First-principles data

Task: estimate the B2GP-PLYP-D3(BJ)//ωB97X-D3(BJ) result for the reaction SnCl3(NC4H8)(g) + e⁻ → SnCl2(NC4H8)⁺(g) + Cl(g) + 2e⁻ (ligand: pyrrolidino) (remark: not checked against measurements).
Answer: thermochemical threshold Eth(0 K) 11.03 eV

Q: What does B2GP-PLYP-D3(BJ)//ωB97X-D3(BJ) give for dissociative ionization of gaseous HfF2(OH)2 to HfF2(OH)⁺ + OH + 2e⁻ by electron impact (remark: not checked against measurements)?
A: The thermochemical threshold Eth(0 K) is 13.21 eV.

Q: What does r²SCAN-D4//ωB97X-D3(BJ) give for the gas-phase dissociative electron attachment e⁻ + PCl4 → PCl3⁻ + Cl (remark: not checked against measurements)?
A: The thermochemical threshold Eth(0 K) is -0.25 eV.

Task: estimate the B2GP-PLYP-D3(BJ)//ωB97X-D3(BJ) result for the gas-phase dissociative electron attachment e⁻ + GaMe(OiPr) → Ga(OiPr) + CH3⁻ (remark: not checked against measurements).
Answer: thermochemical threshold Eth(0 K) 0.89 eV

Task: estimate the B2GP-PLYP-D3(BJ)//ωB97X-D3(BJ) result for ion-pair production in the gas phase (e + MoOBr3 → MoBr3⁺ + O⁻ + e) (remark: not checked against measurements).
Answer: thermochemical threshold Eth(0 K) 13.52 eV

Task: estimate the ωB97M-V//ωB97X-D3(BJ) result for electron-impact ion-pair formation from gas-phase SiCl(OH)2 yielding SiCl(OH)⁺ and OH⁻ (remark: not checked against measurements).
Answer: thermochemical threshold Eth(0 K) 10.99 eV

Task: estimate the CCSD(T)//ωB97X-D3(BJ) result for the gas-phase ion-pair formation e⁻ + Si(nPr)Cl → Si(nPr)⁺ + Cl⁻ + e⁻ (remark: not checked against measurements).
Answer: thermochemical threshold Eth(0 K) 7.68 eV

Q: What does B2GP-PLYP-D3(BJ)//ωB97X-D3(BJ) give for the gas-phase dissociative electron attachment e⁻ + PtMe3 → PtMe2⁻ + CH3 (remark: not checked against measurements)?
A: The thermochemical threshold Eth(0 K) is 0.42 eV.

Task: estimate the ωB97M-V//ωB97X-D3(BJ) result for the gas-phase dissociative ionization e⁻ + Hf(OiPr)4 → Hf(OiPr)3⁺ + OiPr + 2 e⁻ (remark: not checked against measurements).
Answer: thermochemical threshold Eth(0 K) 10.88 eV

Q: What does PBE0-D3(BJ)//ωB97X-D3(BJ) give for the gas-phase dissociative ionization e⁻ + BMe2(O2CH) → BMe(O2CH)⁺ + CH3 + 2 e⁻ (remark: not checked against measurements)?
A: The thermochemical threshold Eth(0 K) is 10.53 eV.

Task: estimate the PBE0-D3(BJ)//ωB97X-D3(BJ) result for the gas-phase dissociative ionization e⁻ + GeMe(NH2) → Ge(NH2)⁺ + CH3 + 2 e⁻ (remark: not checked against measurements).
Answer: thermochemical threshold Eth(0 K) 9.57 eV

Task: estimate the CCSD(T)//ωB97X-D3(BJ) result for the H-loss channel forming WHF4⁻ in DEA to gaseous WH2F4 (remark: not checked against measurements).
Answer: thermochemical threshold Eth(0 K) -0.31 eV

Task: estimate the ωB97M-V//ωB97X-D3(BJ) result for the gas-phase electron-impact dissociative ionization Pt(PF3)4 + e⁻ → PF3⁺ + Pt(PF3)3 + 2e⁻ (remark: not checked against measurements).
Answer: thermochemical threshold Eth(0 K) 12.66 eV

Task: estimate the B2GP-PLYP-D3(BJ)//ωB97X-D3(BJ) result for the gas-phase dissociative electron attachment e⁻ + SiPhF3 → SiPhF2⁻ + F (remark: not checked against measurements).
Answer: thermochemical threshold Eth(0 K) 5.15 eV

Task: estimate the r²SCAN-D4//ωB97X-D3(BJ) result for the process e⁻ + IrF(CO)2 → IrF(CO)⁻ + CO (DEA, gas phase) (remark: not checked against measurements).
Answer: thermochemical threshold Eth(0 K) -0.16 eV

Task: estimate the r²SCAN-D4//ωB97X-D3(BJ) result for the gas-phase dissociative ionization e⁻ + Si(OH)(OtBu)3 → Si(OtBu)3⁺ + OH + 2 e⁻ (remark: not checked against measurements).
Answer: thermochemical threshold Eth(0 K) 11.08 eV

Task: estimate the PBE0-D3(BJ)//ωB97X-D3(BJ) result for the gas-phase dissociative ionization e⁻ + MoCl2(NCMe)2 → MoCl2(NCMe) + MeCN⁺ + 2 e⁻ (NCMe: acetonitrile) (remark: not checked against measurements).
Answer: thermochemical threshold Eth(0 K) 12.45 eV

Task: estimate the B2GP-PLYP-D3(BJ)//ωB97X-D3(BJ) result for electron-impact ion-pair formation from gas-phase SiH(NH2)3 yielding SiH(NH2)2⁺ and NH2⁻ (remark: not checked against measurements).
Answer: thermochemical threshold Eth(0 K) 9.83 eV

Q: What does PBE0-D3(BJ)//ωB97X-D3(BJ) give for the gas-phase dissociative ionization e⁻ + InH(NMe2) → In(NMe2)⁺ + H + 2 e⁻ (remark: not checked against measurements)?
A: The thermochemical threshold Eth(0 K) is 7.81 eV.

Task: estimate the B2GP-PLYP-D3(BJ)//ωB97X-D3(BJ) result for the reaction TaCl5(NH3)(g) + e⁻ → TaCl4(NH3)⁺(g) + Cl(g) + 2e⁻ (remark: not checked against measurements).
Answer: thermochemical threshold Eth(0 K) 10.43 eV

Q: What does CCSD(T)//ωB97X-D3(BJ) give for the gas-phase dissociative ionization e⁻ + GaMe(NCO) → GaMe + NCO⁺ + 2 e⁻ (remark: not checked against measurements)?
A: The thermochemical threshold Eth(0 K) is 14.55 eV.

Q: What does r²SCAN-D4//ωB97X-D3(BJ) give for the gas-phase ion-pair formation e⁻ + PCl2(OEt) → PCl2⁻ + OEt⁺ (rearranged) + e⁻ (remark: not checked against measurements)?
A: The thermochemical threshold Eth(0 K) is 8.47 eV.

Task: estimate the ωB97M-V//ωB97X-D3(BJ) result for the gas-phase dissociative electron attachment e⁻ + GeHMeCl2 → GeMeCl2 + H⁻ (remark: not checked against measurements).
Answer: thermochemical threshold Eth(0 K) 2.62 eV

Q: What does PBE0-D3(BJ)//ωB97X-D3(BJ) give for the gas-phase dissociative electron attachment e⁻ + SiMe3(OAc) → SiMe2(OAc) + CH3⁻ (remark: not checked against measurements)?
A: The thermochemical threshold Eth(0 K) is 3.88 eV.

Task: estimate the r²SCAN-D4//ωB97X-D3(BJ) result for the gas-phase dissociative ionization e⁻ + Mo(NtBu)2(OH)2 → Mo(NtBu)(OH)2 + NtBu⁺ (rearranged) + 2 e⁻ (remark: not checked against measurements; a ground state's spin is unsure).
Answer: thermochemical threshold Eth(0 K) 10.65 eV

Task: estimate the PBE0-D3(BJ)//ωB97X-D3(BJ) result for dissociative ionization of gaseous CF3CF2CHF2 to C2F5⁺ + CHF2 + 2e⁻ by electron impact (parent molecule: 1,1,1,2,2,3,3-heptafluoropropane).
Answer: thermochemical threshold Eth(0 K) 12.95 eV

Task: estimate the CCSD(T)//ωB97X-D3(BJ) result for the GeOBr⁺ (rearranged) + Br + 2e⁻ channel in the electron ionization of gas-phase GeOBr2 (remark: not checked against measurements).
Answer: thermochemical threshold Eth(0 K) 11.67 eV

Task: estimate the ωB97M-V//ωB97X-D3(BJ) result for the gas-phase dissociative ionization e⁻ + SiH2=NH → SiHNH⁺ (rearranged) + H + 2 e⁻ (parent molecule: silanimine) (remark: not checked against measurements).
Answer: thermochemical threshold Eth(0 K) 9.18 eV

Q: What does r²SCAN-D4//ωB97X-D3(BJ) give for the Cl-loss channel forming TaF⁻ in DEA to gaseous TaFCl (remark: not checked against measurements; a ground state's spin is unsure)?
A: The thermochemical threshold Eth(0 K) is 4.61 eV.

Task: estimate the B2GP-PLYP-D3(BJ)//ωB97X-D3(BJ) result for CF3⁻ formation from CF3CH2CF3 by gas-phase DEA with loss of neutral CF3CH2 (parent molecule: 1,1,1,3,3,3-hexafluoropropane) (remark: not checked against measurements).
Answer: thermochemical threshold Eth(0 K) 2.41 eV

Task: estimate the ωB97M-V//ωB97X-D3(BJ) result for the gas-phase dissociative ionization e⁻ + GeF2(NH2)2 → GeF(NH2)2⁺ + F + 2 e⁻ (remark: not checked against measurements).
Answer: thermochemical threshold Eth(0 K) 12.63 eV

Q: What does ωB97M-V//ωB97X-D3(BJ) give for the gas-phase reaction e + Y(NH2) → Y⁺ + NH2 + 2e (remark: not checked against measurements; a ground state's spin is unsure; spin-contaminated)?
A: The thermochemical threshold Eth(0 K) is 10.41 eV.